Calculated properties

Calculations on a Ga atom (with a share of the trapped electrons; neighbours O at 1.88, 1.93 and 1.97 Å; nearest metal Ga at 3.12 Å; 1.76 Å from the defect) at an O vacancy (charge 0; the missing O was bonded to 1 In and 3 Ga; nearest metals Ga at 1.8 Å, Ga at 2.3 Å, Ga at 2.3 Å, In at 2.4 Å and Ga at 3.6 Å) in amorphous InGaZnO4 with r2SCAN meta-GGA (remark: not checked against measurements; a learned potential made the glass; it may ionize in a larger cell; with the core hole its sign may differ) yield an initial-state Ga 1s binding energy relative to the average for gallium in the defect-free film of -0.20 eV and an initial-state chemical shift of the Ga 1s XPS binding energy from the same atom's defect-free value of -0.31 eV.